First-principles data

Crystal	Space group	Case	Functional	Remark	Surface energy γ [J/m2]
CdMgSSe	P3m1	(11-20) surface, 8.3 Å film	PBE	doubtful: it includes the strain energy of another functional's geometry	0.4
In2PAs	P3m1	(11-20) surface, 6.4 Å film	MACE-MPA-0+D3(BJ) (machine-learned potential)	-	0.7
(001)-oriented Ge6V2W surface	C222	19.9-Å-thick slab	PET-OMAD-S (machine-learned potential)	-	1.4
(11-20)-oriented AlAs3Ga2 surface	P3m1	6.0-Å-thick slab	LDA	doubtful: it includes the strain energy of another functional's geometry	0.9
(100)-oriented NiPtSi2 surface	Pmn21	7.0-Å-thick slab	LDA	doubtful: it includes the strain energy of another functional's geometry	2.1
(100)-oriented AgCdLi2 surface	F-43m	9.2-Å-thick slab	rev-vdW-DF2	doubtful: it includes the strain energy of another functional's geometry	0.9
(10-10)-oriented CSi2 surface	P-3m1	5.5-Å-thick slab	PBEsol	-	1.5
SnGeSeTe	R3m	(11-20) surface, 4.2 Å film	SevenNet-l3i5 (machine-learned potential)	-	0.2
(100)-oriented BaBrCl surface	P4/nmm	7.4-Å-thick slab	PET-OMAD-S (machine-learned potential)	-	0.3
TiNiGe	Pnma	(010) surface, 3.7 Å film	PBEsol	-	2.1
(11-20)-oriented S2ScTl surface	P63/mmc	9.5-Å-thick slab	PET-OMAD-S (machine-learned potential)	-	0.6
(100)-oriented MoNi4Re surface	C2/m	15.3-Å-thick slab	PBEsol	doubtful: it includes the strain energy of another functional's geometry	3.2